With PBEsol, we obtain for orthorhombic Cu₂Li₂NCl (Immm, no. 71) (biaxial ε∥ = +0.5%, (010) plane) an energy relative to the unstrained cell of 0.151 meV/atom and a mean in-plane stress, positive in tension of 0.304 GPa.
With PBEsol, we obtain for tetragonal AlTaO₄ (aluminum tantalate) (I-4m2, no. 119) (with the lattice vectors of ScTaO₄) (remark: without LO-TO splitting) a highest zone-center phonon frequency of 606 cm⁻¹.
Calculations on rhombohedral PtNa₂O₆ (R-3, no. 148) (at 1.5 GPa) with PET-OMat-S+D3(BJ) (machine-learned potential) yield a volume of 11.2 Å³ per atom.
With PBE+D3(BJ), we obtain for monoclinic Ga₄Se₃S (Pm, no. 6) a formation energy of -0.60 eV per atom.